Calculations on a sheet of MgPt3O8 [R-3m] (1L nanosheet) with MACE-MPA-0+D3(BJ) (machine-learned potential) yield a formation enthalpy of -0.84 eV atom⁻¹.

In experiments on bulk NiB (Cmcm), the band gap is 0 eV (metallic, no gap). Calculations on the (110) surface of NiB [I41/amd] (4.1 Å film) with TM yield a calculated E_gap of 0.00 eV.

With B1WC, we obtain for Cu2MgZnP4O14 [C2] a calculated E_gap of 2.79 eV.

Calculations on Hg substituting for Ga (9-fold site) in SrPt6Ga4 [P-6m2] (1 in 12) with DFT-HSE06 yield a D(E) averaged from about 0.4 eV below to about 0.4 eV above E_F of 0.270 states/eV per atom.

With r2SCAN+D3(BJ), we obtain for a (110) slab of BeGeSb2 [I-42d] (10.3 Å thin film) (remark: doubtful: the gap is so narrow that the bands may be crossed or inverted) a calculated E_gap of 0.09 eV.

Calculations on Ca2AuAsO6 [C2/m] with DFT-r2SCAN yield an atomic volume of 12.2 A^3/atom.

Calculations on Cd7HgS7Se [Cm] with DFT-HSE06 yield a calculated maximum gap around the Fermi energy of 1.816 eV and a calculated HOMO-LUMO gap of 1.816 eV.

With DFT-HSE06, we obtain for Au incorporated on the Cu sublattice (Au_Cu) (5-fold site) in Sr2AgCu3P4 [C222] (substitution level 1/9) a substitutional energy of 0.32 eV.

Calculations on Y5Pd4In [P4/mmm] with MACE-MPA-0 (machine-learned potential) yield a softest optical mode frequency at q = 0 (negative if unstable) of 33.74 cm⁻¹.

With DFT-PBEsol, we obtain for a (100) slab of Pd2AuIn2 [P4/mbm] (7.4 Å thin film) a calculated E_gap of 0.00 eV.

With DFT-r2SCAN, we obtain for MgGa [P-6m2] a D(E) averaged from about 0.4 eV below to about 0.4 eV above E_F of 0.323 states/eV per atom.

Calculations on TiNb3Co4Cu2 [Amm2] with DFT-PBEsol yield a D(E) averaged from about 0.4 eV below to about 0.4 eV above E_F of 0.875 states/eV per atom and a frequency of the highest optical mode at Γ in the computed cell of 309.6 cm⁻¹.

With DFT-r2SCAN, we obtain for a sheet of SnZnSe2 [P6_3mc] (1L nanosheet) (remark: doubtful) a valence band maximum below the vacuum level of 6.44 eV.

With LAK, we obtain for Al2NP [R3m] an effective mass of electrons of 0.24 m₀.

With r2SCAN+D3(BJ), we obtain for a neutral Al vacancy (10-fold site) in Ba3Al5 [P63/mmc] (32-atom cell, Al-rich) a defect formation enthalpy ΔH_f of 1.73 eV.

Calculations on Sc5Pd4Zn [P4/mmm] with DFT-r2SCAN yield a unit-cell parameter a of 3.293 Å and a lattice parameter c of 16.58 Å.

Calculations on a (110) slab of Heusler ZrCu2In (4.5 Å thin film) with DFT-HSE06 (remark: doubtful: it includes the strain energy of another functional's geometry) yield a γ_surf of 1.43 J/m².

With DFT-HSE06, we obtain for Na incorporated on the Li sublattice (Na_Li) in hexalithium uranate (Li6UO6) [R-3m] (16.7% Na substitution) (remark: doubtful: two programs disagree under PBEsol) a ΔV_atom/V_atom of 2.582 %.

With DFT-PBEsol, we obtain for the (11-20) surface of ZrCuAl [P-6m2] (4.2 Å film) a vacuum work function of 4.25 eV.

Calculations on a (11-20) slab of PtCoGe [P3m1] (8.1 Å thin film) with DFT-PBEsol yield a γ_surf of 1.58 J/m².

Calculations on a neutral Rh-site vacancy (V_Rh) in ScRh2NiB [P4/mmm] (30-atom simulation cell) with optB88-vdW yield a D(E) averaged from about 0.4 eV below to about 0.4 eV above E_F of 0.268 states/eV per atom.

With DFT-HSE06, we obtain for a neutral Ga self-interstitial (Ga_i) in SrRh4Ga6 [P-6m2] (33-atom simulation cell) a D(E) averaged from about 0.4 eV below to about 0.4 eV above E_F of 0.324 states/eV per atom.

Calculations on a neutral interstitial H atom (H_i) in W2Rh3Co3 [P-6m2] (24-atom simulation cell) with DFT-PBEsol yield a D(E) averaged from about 0.4 eV below to about 0.4 eV above E_F of 0.721 states/eV per atom, a degree of spin polarisation around E_F of -5.03 %, a total magnetization of the cell of 3.945 μB and a largest local magnetic moment (spin contribution) of 0.509 μB.

Calculations on WPt3 [Pmmn] with DFT-PBEsol yield a D(E) averaged from about 0.4 eV below to about 0.4 eV above E_F of 0.587 states/eV per atom.

Calculations on a (11-20) film of Sc4Pt2CuZn (slab thickness ca. 9 Å, Miller indices {110} referred to the underlying cubic lattice) with DFT-HSE06 yield a calculated E_gap of 0.00 eV.

With DFT-HSE06, we obtain for Zr3AlN2 [P6_3/mmc] a D(E) averaged from about 0.4 eV below to about 0.4 eV above E_F of 0.340 states/eV per atom.

With DFT-HSE06, we obtain for a (11-20) slab of Ta4ZnGaC2 [P-6m2] (7.7 Å thin film) a calculated E_gap of 0.00 eV.

Calculations on a (001) slab of LaSn [Cmcm] (8.8 Å thin film) with r2SCAN+SOC yield a D(E) averaged from about 0.2 eV below to about 0.2 eV above E_F of 0.721 states/eV per atom.

With DFT-PBEsol, we obtain for a (100) slab of CaLa2ThN4 [I4/mmm] (7.7 Å thin film) a valence band maximum below the vacuum level of 2.81 eV.

Calculations on a (100) slab of ZrNi2In5 [I4/mmm] (4.3 Å thin film) with DFT-HSE06 yield a D(E) averaged from about 0.2 eV below to about 0.2 eV above E_F of 0.645 states/eV per atom.

Calculations on Ru substituting for Rh in Rh2Pd [I4/mmm] (1 in 18) with OFR2 (remark: doubtful: it includes the strain energy of another functional's geometry) yield a substitutional energy of 0.01 eV.

Calculations on Cu2InAlS2Se2 [C2] with r2SCAN+D3(BJ) yield a calculated maximum gap around the Fermi energy of 1.001 eV and a calculated HOMO-LUMO gap of 1.001 eV.